Simulation summary

crystal & symmetry & case & method & remark & result \\
\hline
HfSiCSn & Pmm2, No. 25 & - & LDA & doubtful & mean density of states in a window of roughly ±0.2 eV centred on EF 0.614 states/eV per atom \\
Co6CuAg & Pmm2, No. 25 & external pressure of 2.5 GPa & r²SCAN & - & mean density of states in a window of roughly ±0.2 eV centred on EF 0.665 states/eV per atom; spin polarisation near the Fermi level -57.86 %; highest spin magnetic moment among all atomic sites 2.031 μB \\
Na2TaVS4 & P-6, No. 174 & - & r²SCANh & - & theoretical VBM–CBM gap 0.8 eV \\
Pt2Ni3Pb4 & P3m1, No. 156 & external pressure of 3 GPa & HSE06 & - & cell volume per atom 18 Å³/atom \\
Ba2CdAs2 & Ibam, No. 72 & keeping the Ba2MgAs2 lattice & HSE06 & - & theoretical minimum direct band gap 1.487 eV \\
CoCu2In4 & R-3m & - & HSE06 & - & net spin moment 0.2 μB/atom \\
Co2AgAl4 & R-3m, No. 166 & spin-unpolarized & r²SCAN-L & doubtful: it includes the strain energy of another functional's geometry & E − E(FM start) 161.9 meV per Co atom \\
RuIr3 & Pm-3m, No. 221 & - & MS-B86bl & doubtful & mean magnitude of the group velocity on the Fermi surface 6.873 10⁵ m/s \\
TiMoCo6 & Fm-3m & - & PET-OMat-S (machine-learned potential) & - & longitudinal wave speed cL in a polycrystal 6.295 km/s; transverse elastic wave velocity in the polycrystal 3.611 km/s; elastic Debye temperature θD 530.2 K \\
LaNiO2 & R-3m & - & MACE-MPA-0 (machine-learned potential) & - & minimum optical phonon frequency ω_min at the Γ point (imaginary modes negative) 109.4 cm⁻¹ \\
MgSnBi2 & I-42d, No. 122 & external pressure of 3 GPa & PBEsol & - & cell volume per atom 35 Å³/atom \\
HgCu7 & Fm-3m & - & HSE06 & - & mean density of states in a window of roughly ±0.2 eV centred on EF 0.231 states/eV per atom \\